First-principles data

PBEsol predicts that Bi3K5Sr2 (100) in I4/mmm, #139 (t_film = 8.6 Å) has a surface energy of 0.4 J/m2. PBEsol predicts that BLi2Pt3 (001) in P4_332, #212 (t_film = 6.8 Å) has a surface energy of 1.7 J/m2. PET-MAD-S 1.6 (machine-learned potential) gives the (001) surface of Ru2Pt in Immm (12.2 Å film) a surface energy of 3.2 J/m2. LDA gives a (0001) slab of gray antimony (Sb) (t_film = 14.7 Å) a surface energy of 0.3 J/m2. PET-OMat-S (machine-learned potential) predicts that the (10-10) surface of NbCrGe in P-62m (17.4 Å film) has a surface energy of 2.3 J/m2. PBE predicts that the (0001) surface of ScAu3 in P63/mmc (12.0 Å film) has a surface energy of 1.0 J/m2. PBEsol gives the (11-20) surface of YAl2Ge2 in P-3m1 (4.2 Å film) a surface energy of 1.1 J/m2. SevenNet-0 (machine-learned potential) predicts that the (11-20) surface of MgCd3Se2Te2 in P3m1 (11.3 Å film) has a surface energy of 0.2 J/m2. EAM (force field) gives Cu2Ni (110) in Fm-3m, #225 (t_film = 9.4 Å) a surface energy of 2.0 J/m2. PBEsol predicts that N3TaW2 (10-10) in P-62c, #190 (t_film = 8.7 Å) (remark: doubtful: it includes the strain energy of another functional's geometry) has a surface energy of 2.5 J/m2. PET-OMAD-S (machine-learned potential) predicts that the (10-10) surface of C14 ZrAl2 in P63/mmc (13.7 Å film) has a surface energy of 1.8 J/m2. WC gives MoNb (100) in Cmmm, #65 (t_film = 11.3 Å) (remark: doubtful: it includes the strain energy of another functional's geometry) a surface energy of 3.4 J/m2. r2SCAN gives the (100) surface of BaIn4 in I4/mmm (4.9 Å film) (remark: doubtful: it includes the strain energy of another functional's geometry) a surface energy of 0.6 J/m2. LDA predicts that MoPt2-type Ni2V (110) (t_film = 8.1 Å) (remark: doubtful: it includes the strain energy of another functional's geometry) has a surface energy of 3.0 J/m2. LDA gives the (001) surface of baddeleyite-type TiO2 in P21/c (10.0 Å film) (remark: doubtful: it includes the strain energy of another functional's geometry) a surface energy of 1.2 J/m2. Experimentally, TiO2 (rutile, P42/mnm) has a mean surface energy of 2.2 J/m² (calorimetry). SevenNet-0 (machine-learned potential) gives O4TiV (010) in Cmmm, #65 (t_film = 9.9 Å) a surface energy of 0.5 J/m2.